Task: estimate the DFT-PBEsol result for tetragonal WO₃ (P4/nmm, tetragonal) (uniaxially strained by +2% along [110]).
Answer: lowest Γ-point phonon frequency excluding acoustic modes (imaginary reported as negative) -293.3 1/cm

Q: What does PET-MAD-S 1.6 (machine-learned potential) give for ordered Hg₀.₇₅Zn₀.₂₅Se₀.₂₅Te₀.₇₅ (R3m, rhombohedral)?
A: The lowest Γ-point phonon frequency excluding acoustic modes (imaginary reported as negative) is 10.40 1/cm.

Task: estimate the MACE-MPA-0 (machine-learned potential) result for TaSi₃C₄ (P3m1, trigonal).
Answer: lowest Γ-point phonon frequency excluding acoustic modes (imaginary reported as negative) 89.09 1/cm

Task: estimate the DFT-PBEsol result for SnZrBa₂O₆ (P4/mmm, tetragonal) (+3.6% biaxial strain parallel to (110), zero out-of-plane strain).
Answer: lowest Γ-point phonon frequency excluding acoustic modes (imaginary reported as negative) 64.60 1/cm, one-third of the trace of the high-frequency dielectric tensor 4.805 and static refractive index n(0) averaged over directions 2.192

Task: estimate the DFT-PBE result for YScN₂ (P4/mmm, tetragonal).
Answer: lowest Γ-point phonon frequency excluding acoustic modes (imaginary reported as negative) -172.3 1/cm

Task: estimate the SevenNet-0 (machine-learned potential) result for Co₂RhTa (P4/mmm, tetragonal).
Answer: lowest Γ-point phonon frequency excluding acoustic modes (imaginary reported as negative) 61.08 1/cm

Task: estimate the DFT-PBE result for NaAsF₆ (R3̄, rhombohedral).
Answer: lowest Γ-point phonon frequency excluding acoustic modes (imaginary reported as negative) 53.15 1/cm, one-third of the trace of the high-frequency dielectric tensor 1.840, static refractive index n(0) averaged over directions 1.356 and ne − no 0.000

Q: What does PET-OMat-S (machine-learned potential) give for ZnTiSn (P63/mmc)?
A: The lowest Γ-point phonon frequency excluding acoustic modes (imaginary reported as negative) is 58.15 1/cm.

Q: What does SevenNet-l3i5 (machine-learned potential) give for Sn₂PbSe₃ (P3̄m1, trigonal) (uniaxially strained by -4.5% along [0001])?
A: The lowest Γ-point phonon frequency excluding acoustic modes (imaginary reported as negative) is -31.20 1/cm.

Q: What does rVV10 give for ordered AlTe₀.₂₅Se₀.₂₅S₀.₅ (P3m1, trigonal)?
A: The lowest Γ-point phonon frequency excluding acoustic modes (imaginary reported as negative) is 22.63 1/cm.

Q: What does PET-MAD-S 1.6 (machine-learned potential) give for InBPAs (P-4m2)?
A: The lowest Γ-point phonon frequency excluding acoustic modes (imaginary reported as negative) is 51.54 1/cm.

Task: estimate the PBE+D3(BJ) result for SbI₃Cl₈ (P1̄, triclinic) (+1% strain along the [100] axis, no transverse cell relaxation).
Answer: lowest Γ-point phonon frequency excluding acoustic modes (imaginary reported as negative) 36.78 1/cm

Task: estimate the DFT-PBE result for LaSi₂ (P6/mmm, hexagonal) (remark: doubtful: differences from other cells or methods may come from unequal k-meshes, smearings or other settings).
Answer: lowest Γ-point phonon frequency excluding acoustic modes (imaginary reported as negative) 84.49 1/cm

Task: estimate the rigid-ion Morse (force field) result for rhombohedral TiBaO₃ (-0.8% equibiaxial strain in (101̄0)).
Answer: lowest Γ-point phonon frequency excluding acoustic modes (imaginary reported as negative) 191.4 1/cm

Q: What does DFT-PBE give for SnHgPb₄Te₆ (P3̄m1, trigonal)?
A: The lowest Γ-point phonon frequency excluding acoustic modes (imaginary reported as negative) is 13.02 1/cm.

Task: estimate the PET-MAD-S 1.6 (machine-learned potential) result for a free-standing 2D crystal of InS.
Answer: lowest Γ-point phonon frequency excluding acoustic modes (imaginary reported as negative) 38.96 1/cm

Q: What does CHGNet 0.3.0 (machine-learned potential) give for a free-standing 2D crystal of ordered MoS₀.₅Se₁.₅?
A: The lowest Γ-point phonon frequency excluding acoustic modes (imaginary reported as negative) is 104.2 1/cm.

Task: estimate the MACE-MPA-0+D3(BJ) (machine-learned potential) result for Zr2PbSiO8 (I-4).
Answer: lowest Γ-point phonon frequency excluding acoustic modes (imaginary reported as negative) 51.66 1/cm

Task: estimate the DFT-PBEsol result for TaTiC₂ (P4/mmm, tetragonal).
Answer: lowest Γ-point phonon frequency excluding acoustic modes (imaginary reported as negative) 241.4 1/cm

Q: What does PBE+D3(BJ) give for HfAsI (P3m1, trigonal)?
A: The lowest Γ-point phonon frequency excluding acoustic modes (imaginary reported as negative) is 77.02 1/cm and the one-third of the trace of the high-frequency dielectric tensor is 12.26.

Task: estimate the DFT (r2SCAN) result for CdPtLi₂ (F4̄3m, cubic).
Answer: lowest Γ-point phonon frequency excluding acoustic modes (imaginary reported as negative) 128.8 1/cm

Task: estimate the DFT-PBEsol result for a free-standing 2D crystal of BiSbSe₂Te (-2% in-plane biaxial strain).
Answer: lowest Γ-point phonon frequency excluding acoustic modes (imaginary reported as negative) 47.82 1/cm

Task: estimate the CHGNet 0.3.0 (machine-learned potential) result for B2 CoAl (Pm-3m) (+0.5% biaxial strain in the (001) plane).
Answer: lowest Γ-point phonon frequency excluding acoustic modes (imaginary reported as negative) 205.2 1/cm

Q: What does MACE-MPA-0 (machine-learned potential) give for PbZnSeTe (P3m1, trigonal)?
A: The lowest Γ-point phonon frequency excluding acoustic modes (imaginary reported as negative) is 19.89 1/cm.